Hf₄InN [P2/m, monoclinic], Li in dilute solid solution / DFT (r2SCAN) / solution energy of Li relative to its pure element 0.57 eV / solution energy of Li at the solubility limit 0.80 eV / ΔV per Li atom -1.3 Å³
Ta5Si3N [P63/mcm], dilute Li solute / DFT (r2SCAN) / solution energy of Li relative to its pure element -0.31 eV / solution energy of Li at the solubility limit 1.00 eV / ΔV per Li atom -4.1 Å³
FeCo3 [Pm-3m], dilute Li solute / DFT (r2SCAN) / solution energy of Li relative to its pure element 0.54 eV / solution energy of Li at the solubility limit 0.54 eV / ΔV per Li atom -0.5 Å³
Nb₂Mo₂C₃ [C2/m, monoclinic], Li in dilute solid solution / DFT (r2SCAN) / solution energy of Li relative to its pure element 0.46 eV / solution energy of Li at the solubility limit 0.46 eV / ΔV per Li atom -3.4 Å³
Ti3AlC4 [Pm-3m], dilute Li solute / DFT (r2SCAN) / solution energy of Li relative to its pure element 0.05 eV / solution energy of Li at the solubility limit 0.36 eV / ΔV per Li atom 8.2 Å³
Ti₃N [R3̄c, rhombohedral], Li in dilute solid solution / DFT (r2SCAN) / solution energy of Li relative to its pure element 1.73 eV / solution energy of Li at the solubility limit 1.73 eV / ΔV per Li atom -1.7 Å³
MgZr₃N₄ [I4/mmm, tetragonal], Li in dilute solid solution / DFT (r2SCAN) / solution energy of Li relative to its pure element -1.56 eV / solution energy of Li at the solubility limit -0.07 eV / ΔV per Li atom -0.9 Å³